At the r²SCAN level, an Al<sub>3</sub>ScC<sub>3</sub>(10-11) slab [No. 194] (remark: may be polar) shows a surface energy of 2.3 J m-2. At the r²SCAN level, a Cu<sub>3</sub>Cs<sub>3</sub>Sb<sub>2</sub>O<sub>8</sub>(0001) slab [No. 166] shows a surface energy of 0.3 J m-2. According to r²SCAN+rVV10, the (0001) surface of Er3O3SeCl [R-3m] has a surface energy of 0.1 J m-2. According to r²SCAN, an AgSr<sub>3</sub>AsO<sub>6</sub>(01-12) slab [No. 167] (remark: may be polar) has a surface energy of 1.1 J m-2. At the r²SCAN level, an Os<sub>3</sub>RuP<sub>8</sub>(10-1) slab [No. 10] shows a surface energy of 2.1 J m-2. At the r²SCAN level, a Ca<sub>4</sub>SiTe<sub>2</sub>(103) slab [No. 62] shows a surface energy of 0.5 J m-2. At the r²SCAN level, a Tc<sub>2</sub>V<sub>2</sub>Ti(114) slab [No. 139] shows a surface energy of 3.2 J m-2. At the r²SCAN level, an Al<sub>2</sub>TeO<sub>6</sub>(01-11) slab [No. 150] (remark: may be polar) shows a surface energy of 1.5 J m-2.